hexagonal CsBrF₂ (P6₃/mmc), on the lattice of CsIF2; PET-MAD-S 1.6 (machine-learned potential); arithmetic mean of the Voigt and Reuss shear moduli: 2.10 GPa; E_Hill: 5.93 GPa; C11: 18.09 GPa; C12: 8.62 GPa; C13: 8.20 GPa; C33: 18.50 GPa
orthorhombic Fe₄Co₃Ni (Pmmm); PET-OMat-S (machine-learned potential); arithmetic mean of the Voigt and Reuss shear moduli: 46.47 GPa; E_Hill: 127.7 GPa; VRH Poisson's ratio: 0.374; longitudinal sound speed in the polycrystalline material: 5.277 km s⁻¹; S-wave velocity of the polycrystalline material: 2.366 km s⁻¹; Debye temperature from elastic wave velocities: 352.3 K
orthorhombic Ti₄ZnCd (Pmmn); MACE-MPA-0 (machine-learned potential); arithmetic mean of the Voigt and Reuss shear moduli: 37.22 GPa; E_Hill: 99.58 GPa; VRH Poisson's ratio: 0.338; longitudinal sound speed in the polycrystalline material: 5.062 km s⁻¹; S-wave velocity of the polycrystalline material: 2.506 km s⁻¹; Debye temperature from elastic wave velocities: 324.2 K
orthorhombic LaMn₂Sn₂N (Cmmm); PET-OMat-S (machine-learned potential); arithmetic mean of the Voigt and Reuss shear moduli: 37.01 GPa; E_Hill: 95.82 GPa; largest normal-mode wavenumber at the simulation cell's Brillouin-zone center: 383.9 cm^-1; VRH Poisson's ratio: 0.294; longitudinal sound speed in the polycrystalline material: 4.158 km s⁻¹; S-wave velocity of the polycrystalline material: 2.244 km s⁻¹
rhombohedral molybdenum dioxide (R3m); r2SCAN+D3(BJ); arithmetic mean of the Voigt and Reuss shear moduli: 62.36 GPa; E_Hill: 157.5 GPa; C11: 512.2 GPa; C12: 187.7 GPa; C13: 12.45 GPa
cubic RuPt₃ (Pm3̄m); PET-OMat-S (machine-learned potential); arithmetic mean of the Voigt and Reuss shear moduli: 79.32 GPa; E_Hill: 213.7 GPa; C11: 309.4 GPa; C12: 193.8 GPa; C44: 98.06 GPa; VRH Poisson's ratio: 0.347
monoclinic Ge₄SeTe₃ (Cm); PET-OMAD-S (machine-learned potential); arithmetic mean of the Voigt and Reuss shear moduli: 26.33 GPa; E_Hill: 65.18 GPa; VRH Poisson's ratio: 0.238; longitudinal sound speed in the polycrystalline material: 3.508 km s⁻¹; S-wave velocity of the polycrystalline material: 2.058 km s⁻¹; Debye temperature from elastic wave velocities: 231.9 K
TiPd2O6 (P-31m), on the lattice of ZrPd2O6; DFT (PBEsol); arithmetic mean of the Voigt and Reuss shear moduli: 90.57 GPa; E_Hill: 226.1 GPa; C11: 294.3 GPa; C12: 99.42 GPa; C13: 101.7 GPa
orthorhombic IrCo₃Ni (Imm2); PET-OMat-S (machine-learned potential); arithmetic mean of the Voigt and Reuss shear moduli: 103.4 GPa; E_Hill: 253.8 GPa; VRH Poisson's ratio: 0.227; longitudinal sound speed in the polycrystalline material: 4.900 km s⁻¹; S-wave velocity of the polycrystalline material: 2.912 km s⁻¹; Debye temperature from elastic wave velocities: 423.5 K
rhombohedral CaCoNi₂Ga₄ (R3̄m); MACE-MPA-0 (machine-learned potential); arithmetic mean of the Voigt and Reuss shear moduli: 41.65 GPa; E_Hill: 106.7 GPa; C11: 172.0 GPa; C12: 65.28 GPa; C13: 42.27 GPa; C33: 111.6 GPa
tetragonal Hf₄Ru₃Zn (P4/mmm); SevenNet-l3i5 (machine-learned potential); arithmetic mean of the Voigt and Reuss shear moduli: 33.80 GPa; E_Hill: 94.91 GPa; C11: 212.0 GPa; C12: 148.2 GPa; C13: 141.8 GPa; C33: 196.3 GPa
tetragonal MgLi₂SiS₄ (I4̄2m); PET-MAD-S 1.6 (machine-learned potential); arithmetic mean of the Voigt and Reuss shear moduli: 20.25 GPa; E_Hill: 52.99 GPa; C11: 68.85 GPa; C12: 45.07 GPa; C13: 34.01 GPa; C33: 56.59 GPa
Ti2W2Cu3 (P3m1); PET-MAD-S 1.6 (machine-learned potential); arithmetic mean of the Voigt and Reuss shear moduli: 81.65 GPa; E_Hill: 210.2 GPa; C11: 298.0 GPa; C12: 126.7 GPa; C13: 82.17 GPa; C33: 303.6 GPa
orthorhombic CaPd₅AlGa (Cmcm); PET-OMAD-S (machine-learned potential); arithmetic mean of the Voigt and Reuss shear moduli: 51.81 GPa; E_Hill: 136.6 GPa; largest normal-mode wavenumber at the simulation cell's Brillouin-zone center: 352.8 cm^-1; energy relative to the ordered I4mm structure: -0.374 meV per atom; VRH Poisson's ratio: 0.318; longitudinal sound speed in the polycrystalline material: 4.644 km s⁻¹
Cr2Te3 (R-3); SevenNet-0 (machine-learned potential); arithmetic mean of the Voigt and Reuss shear moduli: 20.00 GPa; E_Hill: 50.86 GPa; C11: 62.50 GPa; C12: 24.27 GPa; C13: 26.66 GPa; C33: 53.93 GPa
cubic cesium hexachloroniobate(V) (F4̄3m); PET-OMat-S (machine-learned potential); arithmetic mean of the Voigt and Reuss shear moduli: 1.16 GPa; E_Hill: 3.21 GPa; C11: 5.33 GPa; C12: 3.98 GPa; C44: 1.69 GPa; VRH Poisson's ratio: 0.379